Calculated properties

Task: estimate the vdW-DF-cx result for ScNiSn [F-43m].
Answer: density of states within about 0.2 eV of the Fermi level 1.070 states/eV per atom and mean Fermi velocity 2.831 10⁵ m/s

Q: What does r2SCAN-L give for Au5Cu [P-62m, hexagonal]?
A: The density of states within about 0.2 eV of the Fermi level is 0.297 states/eV per atom.

Task: estimate the DFT-HSE06 result for a (100)-oriented surface of ScZnSn [Pnma, orthorhombic] (13.3 Å film).
Answer: density of states within about 0.2 eV of the Fermi level 0.409 states/eV per atom

Q: What does DFT-HSE06 give for a (11-20)-oriented surface of CrMoCN [P-3m1, trigonal] (4.1 Å film)?
A: The density of states within about 0.2 eV of the Fermi level is 0.410 states/eV per atom.

Q: What does DFT-PBEsol give for a (110)-oriented surface of V3Ni2 [I4/mmm, tetragonal] (7.0 Å film)?
A: The density of states within about 0.2 eV of the Fermi level is 1.486 states/eV per atom.

Q: What does DFT-PBEsol give for the (100) surface of Mg2GaAl2 [P2/m] (13.0 Å film)?
A: The density of states within about 0.2 eV of the Fermi level is 0.408 states/eV per atom.

Q: What does HSE12 give for the (001) surface of PdTeI [P42/mmc] (5.6 Å film)?
A: The density of states within about 0.2 eV of the Fermi level is 0.527 states/eV per atom.

Q: What does DFT (LDA) give for a (100)-oriented surface of MgNi2Si2 [I4/mmm, tetragonal] (11.4 Å film)?
A: The density of states within about 0.2 eV of the Fermi level is 0.463 states/eV per atom.